We ran PBE0-D3(BJ)//ωB97X-D3(BJ) on the gas-phase ion-pair formation e⁻ + GaH(OH2) → Ga(OH2)⁺ + H⁻ + e⁻ (remark: not checked against measurements) and found that its 0 K thermochemical threshold energy is 7.33 eV.
When the gas-phase ion-pair formation e⁻ + InH2Me → InH2⁺ + CH3⁻ + e⁻ is calculated with ωB97M-V//ωB97X-D3(BJ) (remark: not checked against measurements), the 0 K thermochemical threshold energy is 9.36 eV.